DFT results

We ran HSE06-D3(BJ) on r2SCAN+rVV10 geometries on one H2 molecule on free-standing monolayer 1H-WS2 with a vacancy of one W and three of its S neighbours (cut from the upper face) (dissociated and chemisorbed) (remark: the defect has reconstructed, with an atom moved to another site; one such state, which may not be the lowest) and found that its calculated gap between the filled and empty levels at Γ (in a periodic sheet of 77 atoms) is 0.89 eV. When one Se atom on free-standing monolayer h-BN with a 21.8° tilt grain boundary of pentagons and heptagons containing N–N bonds (the relaxed defect's two sides differ, and one is called the upper, where it lands from above) is calculated with HSE06-D3(BJ) on r2SCAN+rVV10 geometries (remark: bonds of the sheet break open; the gap may be that of the cell's other boundary), the calculated gap between the filled and empty levels at Γ (in a periodic sheet of 96 atoms) is 4.24 eV.